With MACE-MPA-0 (machine-learned potential), we obtain for Ta3NbS10 (space group Pmm2) a min. optical phonon freq. at Γ (imag. as negative) of -119.2 cm⁻¹.